First-principles data

Formula & Space group & Case & Functional & Remark & Result \\
\hline
reaction Ni(iPr-amd)2* → Ni(CH3CH(CH3)NC(CH2)NCH(CH3)CH3)(iPr-amd)* + H* on Ni/Si-terminated NiSi(111) precovered with 2.6 H per nm² & - & 1.54 nm² cell, iPr-amd: N,N'-diisopropylacetamidinate & rev-vdW-DF2 & the layer rearranges into a higher form than its reference, and a lower one may exist & C-H distance in the transition state (breaking bond) 1.85 Å; magnitude of the transition state's imaginary frequency (rigid slab) 66 cm-1; net Bader charge on the adsorbate in the transition state -2.17 e; zero-point correction to the forward barrier -0.16 eV \\
OH-terminated amorphous Al$_{2}$O$_{3}$ (7.2 OH nm⁻²) & - & reaction [C2H5S2]* + MoO2Cl2 → Cl* + [C2H5S2]MoO2Cl at a full inhibitor layer of 1,2-ethanedithiol (bound by ethanedithiol + OH* → C2H5S2* + H2O; 2.7 per nm²), less one molecule per cell,, 1.11 nm² cell, gas at 10 Pa & transition-state theory on r2SCAN+rVV10 & not checked against measurements; one patch of a glass that a learned potential made; the slab has a lower form; with estimated vibrations & Arrhenius activation energy of the reaction from the adsorbed state (400 °C) 0.89 eV; log10 of the prefactor of the reaction from the adsorbed state in s⁻¹ (400 °C) 13.3; log10 of the rate constant of the reaction from the adsorbed state in s⁻¹ (400 °C) 6.7; log10 of the reverse rate constant in s⁻¹ (400 °C) 7.6; Arrhenius activation energy of desorption of the gaseous product (400 °C) 1.00 eV; log10 of the prefactor of desorption of the gaseous product in s⁻¹ (400 °C) 20.1 \\
the gas-phase dissociation ScOBr⁺ → ScO + Br⁺ & - & - & ωB97M-V//ωB97X-D3(BJ) & not checked against measurements & dissociation energy at 0 K 6.37 eV \\
Pca2_1 Hf$_{0.5}$Zr$_{0.5}$O$_{2}$ (101) slab in vacuum (10 cation layers) & - & polar axis c, Hf and Zr in alternate planes, bare & r2SCAN+rVV10 & not checked against measurements & mean cation Bader charge in cation layer 7 (counted from the polarization's positive face) 2.67 e; mean cation Bader charge in cation layer 8 (counted from the polarization's positive face) 2.68 e; mean cation Bader charge in cation layer 9 (counted from the polarization's positive face) 2.65 e; mean cation Bader charge in cation layer 10 (counted from the polarization's positive face) 2.59 e \\
α-GeTe & R3m, no. 160 & ruthenium atom occupying a germanium lattice site & G0W0@r2SCAN + r2SCAN+rVV10 relaxation energies & spin-orbit coupling matters here, and is left out; less sure for a partly filled d or f shell; a charge may not be stable; not converged with the cell's size; not checked against measurements & transition level above valence band (-3/-4) 0.64 eV \\
elementary step Al(CH$_{2}$CHCH$_{2}$)(CH$_{3}$)* → Al(CH$_{2}$CHCH$_{2}$)* + CH$_{3}$* on IrAl(110) with mixed Al/Ir termination & - & - & harmonic transition-state theory on optB88-vdW//rev-vdW-DF2 & the same calculation in rev-vdW-DF2 missed its lab check on barriers; the saddle has no imaginary mode on a rigid slab & log10 of the forward rate constant in s⁻¹ (200 °C) 2.5; log10 of the forward rate constant in s⁻¹ (300 °C) 4.2; log10 of the forward rate constant in s⁻¹ (400 °C) 5.5; log10 of the backward rate constant in s⁻¹ (300 °C, per site at unit coverages) 8.4 \\
amorphous In-Ga-Zn-O (In:Ga:Zn = 10:1:1) & - & O atom (bonded to 4 In; 3.00 Å from the defect) at an O vacancy holding two H (charge 0; as two H on metals; the missing O was bonded to 3 In; nearest metals In at 1.7 Å, In at 2.3 Å, In at 2.3 Å, In at 3.1 Å and In at 3.6 Å) & LAK on r2SCAN geometries & such values missed their lab check; a learned potential made the glass; the sign means little, as η is near 1 & quadrupole coupling C_Q of ¹⁷O 1.28 MHz \\
gas-phase dissociative electron attachment e⁻ + AlBr3(PMe3) → AlBr2(PMe3)⁻ + Br & - & - & B2GP-PLYP-D3(BJ)//ωB97X-D3(BJ) & not checked against measurements & thermochemical threshold energy at 0 K 3.07 eV \\